Calculated properties

[r2SCAN] ScPdGa (Cmcm): density = 7.100 g cm⁻³, average nearest-neighbor distance = 2.679 Å, lattice parameter along the a axis = 4.310 Å, unit-cell edge length b = 9.105 Å, unit cell dimension c = 5.272 Å, average Ga-site bond length (12 nearest neighbors) = 2.875 Å
[r2SCAN] tetragonal Ga2CoRu (P4/mmm, tetragonal): density = 9.865 g cm⁻³, average nearest-neighbor distance = 2.539 Å, lattice parameter along the a axis = 4.116 Å, unit cell dimension c = 2.975 Å, average Co-site bond length (14 nearest neighbors) = 2.708 Å